Calculated properties

With harmonic transition-state theory on optB88-vdW//rev-vdW-DF2, we obtain for N2H4* dissociation to NH2NH* + H* on NH/Ir(111) with 3.9 NH species/nm² (supercell area of 1.03 nm²) (remark: the same calculation in rev-vdW-DF2 missed its lab check on clean surfaces' barriers; the layer has a lower arrangement that the search missed; the search may have missed a lower arrangement of the layer) a log10 of the forward rate constant in s⁻¹ (200 °C) of 5.7, a log10 of the forward rate constant in s⁻¹ (300 °C) of 6.8, a log10 of the forward rate constant in s⁻¹ (400 °C) of 7.5 and a log10 of the backward rate constant in s⁻¹ (300 °C, per site at unit coverages) of 8.2. With harmonic transition-state theory on RPBE//rev-vdW-DF2, we obtain for cyclo[CCHCH(O)CHCHCH]* + O* → cyclo[CCCH(O)CHCHCH]* + OH* on Mo(321) a log10 of the forward rate constant in s⁻¹ (200 °C, per site at unit coverages) of 1.4, a log10 of the forward rate constant in s⁻¹ (300 °C, per site at unit coverages) of 3.5, a log10 of the forward rate constant in s⁻¹ (400 °C, per site at unit coverages) of 5.0 and a log10 of the backward rate constant in s⁻¹ (300 °C, per site at unit coverages) of 1.0. Calculations on the reaction Rh(cod)(Cp)* + O* → Rh(cod)* + cyclo[CH(O)CHCHCHCH]* on Rh(111) (cod: 1,5-cyclooctadiene) with harmonic transition-state theory on r2SCAN+rVV10//rev-vdW-DF2 (remark: the same calculation in rev-vdW-DF2 missed its lab check on barriers; the energy of spin polarization is rev-vdW-DF2's; only an estimate, as no saddle converged; the slab's lower magnetic state isn't used) yield a log10 of the forward rate constant in s⁻¹ (200 °C, per site at unit coverages) of 1.2, a log10 of the forward rate constant in s⁻¹ (300 °C, per site at unit coverages) of 3.2, a log10 of the forward rate constant in s⁻¹ (400 °C, per site at unit coverages) of 4.6 and a log10 of the backward rate constant in s⁻¹ (300 °C, per site at unit coverages) of -5.9. Calculations on the reaction HCN* → CN* + H* on Ni(111) with harmonic transition-state theory on RPBE//rev-vdW-DF2 yield a log10 of the forward rate constant in s⁻¹ (200 °C) of 3.5, a log10 of the forward rate constant in s⁻¹ (300 °C) of 5.4, a log10 of the forward rate constant in s⁻¹ (400 °C) of 6.7, a log10 of the backward rate constant in s⁻¹ (300 °C, per site at unit coverages) of 5.2 and a log10 of the reaction probability per collision from the gas (300 °C) of -4.4. Calculations on Al(CH3)* → Al* + CH3* on Ru(10-11) with harmonic transition-state theory on RPBE//rev-vdW-DF2 yield a log10 of the forward rate constant in s⁻¹ (200 °C) of 2.0, a log10 of the forward rate constant in s⁻¹ (300 °C) of 3.7, a log10 of the forward rate constant in s⁻¹ (400 °C) of 4.8 and a log10 of the backward rate constant in s⁻¹ (300 °C, per site at unit coverages) of 7.4. With harmonic transition-state theory on r2SCAN+rVV10//rev-vdW-DF2, we obtain for the reaction CH3OH* → CH3* + OH* on Si-terminated C54-TiSi2(111) (remark: the same calculation in rev-vdW-DF2 missed its lab check on barriers; a structure isn't fully relaxed) a log10 of the forward rate constant in s⁻¹ (200 °C) of 5.4, a log10 of the forward rate constant in s⁻¹ (300 °C) of 7.0, a log10 of the forward rate constant in s⁻¹ (400 °C) of 8.1, a log10 of the backward rate constant in s⁻¹ (300 °C, per site at unit coverages) of -5.4 and a log10 of the reaction probability per collision from the gas (300 °C) of -5.0. With harmonic transition-state theory on r2SCAN+rVV10//rev-vdW-DF2, we obtain for CF3C(O)CC(CF)O(ads) → CC(O)CC(CF3)O(ads) + F(ads) on Al-terminated θ-phase CuAl2(001) (remark: the same calculation in rev-vdW-DF2 missed its lab check on barriers; the surface itself rearranges) a log10 of the forward rate constant in s⁻¹ (200 °C) of 9.1, a log10 of the forward rate constant in s⁻¹ (300 °C) of 9.8, a log10 of the forward rate constant in s⁻¹ (400 °C) of 10.3 and a log10 of the backward rate constant in s⁻¹ (300 °C, per site at unit coverages) of -6.0. With harmonic transition-state theory on r2SCAN+rVV10//rev-vdW-DF2, we obtain for the splitting of surface-bound Ta(HI)(NH)I2 into surface-bound Ta(NH)I2 and HI on the nitrogen-terminated (10-11) face of the epsilon phase of TaN (remark: the same calculation in rev-vdW-DF2 missed its lab check on barriers; only an estimate, as no saddle converged) a log10 of the forward rate constant in s⁻¹ (200 °C) of 11.4, a log10 of the forward rate constant in s⁻¹ (300 °C) of 11.6, a log10 of the forward rate constant in s⁻¹ (400 °C) of 11.7 and a log10 of the backward rate constant in s⁻¹ (300 °C, per site at unit coverages) of 2.1. With harmonic transition-state theory on RPBE//rev-vdW-DF2, we obtain for the MoSi2(10-11) surface reaction SiClCH3* → SiCH3* + Cl* (hexagonal crystal structure, Si-terminated slab) (remark: the saddle has no imaginary mode on a rigid slab; the surface itself rearranges) a log10 of the forward rate constant in s⁻¹ (200 °C) of 7.7, a log10 of the forward rate constant in s⁻¹ (300 °C) of 8.5, a log10 of the forward rate constant in s⁻¹ (400 °C) of 9.0 and a log10 of the backward rate constant in s⁻¹ (300 °C, per site at unit coverages) of 5.3. With harmonic transition-state theory on RPBE//rev-vdW-DF2, we obtain for scission of CH2CHCC* into CHCHCC* and H* on the (011) face of PtSi terminated by Si (axes b < a < c) (remark: the surface itself rearranges) a log10 of the forward rate constant in s⁻¹ (200 °C) of 5.1, a log10 of the forward rate constant in s⁻¹ (300 °C) of 6.6 and a log10 of the forward rate constant in s⁻¹ (400 °C) of 7.7. With harmonic transition-state theory on optB88-vdW//rev-vdW-DF2, we obtain for the elementary step Al(CH2CHCH2)(CH3)* → Al(CH3)* + CH2CHCH2* on CoAl(110) with mixed Al/Co termination (remark: the same calculation in rev-vdW-DF2 missed its lab check on barriers) a log10 of the forward rate constant in s⁻¹ (200 °C) of 11.5, a log10 of the forward rate constant in s⁻¹ (300 °C) of 11.8, a log10 of the forward rate constant in s⁻¹ (400 °C) of 12.0 and a log10 of the backward rate constant in s⁻¹ (300 °C, per site at unit coverages) of 8.8. Calculations on the surface dissociation step ScI2* + * → ScI* + I* on Al/Sc-terminated Al3Sc(111) with harmonic transition-state theory on RPBE//rev-vdW-DF2 yield a log10 of the forward rate constant in s⁻¹ (200 °C) of 3.6, a log10 of the forward rate constant in s⁻¹ (300 °C) of 5.2, a log10 of the forward rate constant in s⁻¹ (400 °C) of 6.2 and a log10 of the backward rate constant in s⁻¹ (300 °C, per site at unit coverages) of 12.0.